With PBEsol with the coupling to phonons, we obtain for orthorhombic LiC [Cmcm, No. 63] a γ of 1.33 mJ/(mol K²).

Calculations on tetragonal MoTaN [P4/nmm, No. 129] with PBEsol with the coupling to phonons yield a γ of 2.29 mJ/(mol K²).